{"compound": "La2CrSbO7", "space_group": "Imma", "method": "r2SCAN+U", "energy above hull [meV/atom]": 30, "density [g/cm³]": 6.39, "formation energy with spin-orbit coupling [eV/atom]": -2.882}
{"compound": "C10H22Cl4N2Pt", "space_group": "P21/c", "method": "r2SCAN+rVV10 shifted to the HSE06 gap", "onset of direct absorption at 1 per μm [eV]": 3.99, "calculated onset above band gap [eV]": 0.07, "onset of direct absorption at 10 per μm [eV]": 5.66, "direct absorption at 589 nm [per μm]": 0.00, "efficiency of an ideal solar cell 0.5 μm thick by direct absorption [%]": 0.0}
{"compound": "lithium strontium thorium selenide Li2SrThSe4", "space_group": "P2/m", "method": "r2SCAN+rVV10", "mean Bader charge (Li) [e]": 0.91, "mean Bader charge (Sr) [e]": 1.48, "mean Bader charge (Th) [e]": 2.23, "mean Bader charge (Se) [e]": -1.38}
{"compound": "scandium ruthenium arsenide ScRuAs", "space_group": "P-62m", "method": "DFT (r2SCAN)", "nearest neighbours (Ru–As) [Å]": 2.48, "nearest neighbours (Sc–As) [Å]": 2.74}
{"compound": "potassium strontium iodide K2Sr3I8", "space_group": "C2/m", "method": "r2SCAN+rVV10", "mean electron mass [electron masses]": 0.59}
{"compound": "VNi14As", "space_group": "P4/mmm", "method": "DFT (r2SCAN)", "electrons per atom (filled shells, As 4p)": 3.8, "band centre from the Fermi level (filled shells, As 4p) [eV]": -5.98}
{"compound": "Nb-Fe-Al compound Nb6FeAl2", "space_group": "P-62m", "method": "DFT (r2SCAN)", "volume [Å³ per atom]": 16.9}
{"compound": "lanthanum zinc gallium germanide LaZn2GaGe", "space_group": "Imm2", "method": "DFT (r2SCAN)", "interband ε2 (3 eV)": 18, "interband ε2 (5 eV)": 7.6}
{"compound": "Sr-Sc-Rh compound SrScRh2", "space_group": "P4/mmm", "method": "DFT (r2SCAN)", "mean Bader basin volume (Sr) [Å³]": 17.4, "mean Bader basin volume (Sc) [Å³]": 10.3, "mean Bader basin volume (Rh) [Å³]": 25.2}
{"compound": "Mg-Cu-Al compound MgCu2Al", "space_group": "Fm-3m", "method": "DFT (r2SCAN)", "interband ε2 (0.5 eV)": 20, "interband ε2 (0.75 eV)": 7.9, "interband ε2 (1 eV)": 11, "interband ε2 (1.25 eV)": 10, "interband ε2 (1.5 eV)": 7.7, "interband ε2 (2 eV)": 36}
{"compound": "bismuth vanadium oxide Bi4V2O11", "space_group": "Cm", "method": "DFT (r2SCAN)", "mean electron mass [electron masses]": 4.40}
{"compound": "magnesium cobalt oxide MgCo4O8", "space_group": "C2/m", "method": "r2SCAN+U", "largest spin moment within a sphere [μB]": 1.00, "best other order less best altermagnet [meV per magnetic atom]": -0.3}
{"compound": "AgInS2", "space_group": "R-3m", "method": "DFT (r2SCAN)", "hole mass (in the ab plane) [m_e]": 0.68, "hole mass (along c) [m_e]": 0.73}
{"compound": "Pr2NCl3", "space_group": "Ibam", "method": "DFT (r2SCAN)", "energy of formation [eV per atom]": -2.41}
{"compound": "Mg-Ni-Ir-Sn compound Mg2NiIr3Sn4", "space_group": "P-4m2", "method": "DFT (r2SCAN)", "interband ε2 (0.5 eV)": 63, "interband ε2 (0.75 eV)": 43, "interband ε2 (1 eV)": 35, "interband ε2 (1.25 eV)": 30, "interband ε2 (1.5 eV)": 26, "interband ε2 (2 eV)": 20}
{"compound": "strontium scandium antimonide SrScSb", "space_group": "P4/nmm", "method": "r2SCAN+rVV10", "absorption of a small sphere in water (400 to 700 nm) [μm²/μm³]": 11, "absorption of a small sphere in water (700 to 1350 nm) [μm²/μm³]": 8.4}
{"compound": "BeO (beryllium oxide)", "space_group": "Pm-3n", "method": "DFT (r2SCAN)", "electrons per atom (filled shells, O 2p)": 5.0, "band centre from the valence band top (filled shells, O 2p) [eV]": -2.84}
{"compound": "Y-Cu-Sn compound YCu2Sn2", "space_group": "P21/m", "method": "DFT (r2SCAN)", "width of hyperbolic range [eV]": 0.00, "mean interband ε2 from 800 to 2500 nm": 30}
{"compound": "CaSn(SO4)3", "space_group": "R3c", "method": "DFT (r2SCAN)", "volume [Å³ per atom]": 15.2}
{"compound": "rubidium indium gallium bromide RbInGa2Br8", "space_group": "P-3", "method": "hybrid DFT (HSE06)", "calculated band gap [eV]": 3.60}
{"compound": "C22H30CdCl2N10O6S2", "space_group": "P-1", "method": "r2SCAN+rVV10 shifted to the HSE06 gap", "refractive index at 589 nm (at 29° from c)": 1.62, "refractive index at 589 nm (at 46° from b)": 1.90, "refractive index at 589 nm (at 35° from a)": 2.55}
{"compound": "CeAc2NiO6", "space_group": "C2/m", "method": "r2SCAN+U", "distance to the next valence band of its spin [eV]": 0.23}
{"compound": "ruthenium aluminum phosphide Ru2AlP", "space_group": "P4/mmm", "method": "DFT (r2SCAN)", "mean Bader charge (Ru) [e]": -0.97, "mean Bader charge (Al) [e]": 2.05, "mean Bader charge (P) [e]": -0.11}
{"compound": "CsCeSeS", "space_group": "P-6m2", "method": "hybrid DFT (HSE06)", "calculated least direct gap [eV]": 2.96}